Calculated properties

## TiAl (P4/mmm), isolated [110] nanowire with a diameter of 0.47 nm, made, indices of the four-atom cell, 3 atoms per repeat, as Al2Ti, in a competing spin state with moments of up to 1.52 μB that sum to 1.54 μB
r2SCAN meta-GGA results
remark: the relaxation wasn't fully converged; magnetic here, unlike the bulk, perhaps spuriously
relative energy per 3-atom cell (above its spin state with moments of up to 1.41 μB that sum to 1.45 μB): 0.010 eV